Formula & Case & Theory & Total gallium spin population [electrons] & Total nitrogen spin population [electrons] & Total rhodium spin population [electrons] \\
\hline
gallium(III) nitride & Rh interstitial (Rh$_{\mathrm{i}}$), charge +1, spin 1, about C3v symmetry & HSE06 & 0.08 & 0.52 & 1.41 \\